According to optB88-vdW//rev-vdW-DF2, the dissociation of adsorbed PH into adsorbed H and P on Si-terminated hexagonal MoSi2(10-11) (remark: not checked against measurements) has a ΔE of reaction with adsorbates at infinite separation of -0.69 eV.
According to LDA on r2SCAN+rVV10 geometries, free-standing α-Al2O3 in the corundum structure (R-3c, (11-20) slab, thickness = 6 cation layers) (H2O adsorbed on both surfaces at 5 per 36 Å² each, indexed to lattice parameters 4.8, 4.8 and 13.0 Å) (remark: the same calculation in r2SCAN+rVV10 missed its lab check) has a surface energy (mean of both faces, relative to the crystal and free H2O at 0 K) of -1.54 J m⁻² and a ΔE per adsorbed H2O with respect to the clean film (negative when adsorption is favored) of -1.752 eV.
According to LAK on r2SCAN geometries, an In atom (neighbours O at 2.10, 2.11, 2.16 and 2.17 Å; nearest metal In at 3.15 Å; 1.96 Å from the defect) with the most spin in its sphere at an O vacancy (charge +1; the missing O was bonded to 2 In and 1 Ga; nearest metals In at 1.9 Å, In at 2.0 Å, Ga at 2.1 Å, Ga at 2.9 Å and In at 3.5 Å) in amorphous InGaZnO4 of low density (5.24 g/cm³) (remark: a learned potential made the glass; this form is never the stable one in HSE06) has an integrated s spin density within the atom's PAW sphere of 0.084 electrons, an α minus β p-electron population in the atom's PAW sphere of 0.055 electrons and a d-orbital spin population in the atom's PAW sphere of 0.011 electrons.
According to PBE0-D3(BJ)//ωB97X-D3(BJ), the gas-phase bond fission of AsO2Br yielding AsOBr + O (remark: not checked against measurements) has a bond dissociation energy D_0 of 2.80 eV.
At the r2SCAN ΔSCF level, a nearest-neighbor H_i–V_In pair in zinc-blende InP (No. 216) (charge -2, atom: P with 3 In at 2.52 to 2.53 Å, 2.2 Å from the defect) (remark: such values missed their lab check, which had only other elements; one k-point can split like atoms by about 0.3 eV) shows a P 2p XPS chemical shift relative to the defect-free host of -1.02 eV, a P 2p initial-state CLS vs. defect-free bulk of -1.01 eV and a core-hole screening component of the phosphorus 2p XPS chemical shift vs. the defect-free crystal of -0.01 eV.
At the r2SCAN+rVV10 level, tetragonal (P42/nmc) ZrO2 with Lu on 12.5% of the cation sites and Ta on 12.5% of the cation sites (stress-free, one quasi-random Zr24Lu4Ta4O64 cell) shows a volume per cation site of 33.72 Å3.
At the ωB97M-V//ωB97X-D3(BJ) level, gas-phase negative ion formation via e⁻ + BrF3 → BrF2 + F⁻ (remark: not checked against measurements) shows a thermochemical threshold Eth(0 K) of -1.00 eV.
According to LAK on r2SCAN geometries, a Zn atom (neighbours O at 1.95, 2.03, 2.04 and 2.49 Å; H at 1.69 Å; nearest metal In at 2.89 Å; 1.69 Å from the defect) at interstitial H (charge -1; as H on metal; nearest metals Zn at 1.7 Å, Zn at 1.8 Å, In at 2.1 Å, Zn at 3.1 Å and Zn at 3.7 Å) in amorphous In-Zn oxide (In:Zn = 1:2) (remark: such values missed their lab check; a learned potential made the glass; usually not the lowest form at this charge) has a ⁶⁷Zn C_Q of 19.3 MHz and a quadrupole asymmetry parameter η of 0.36.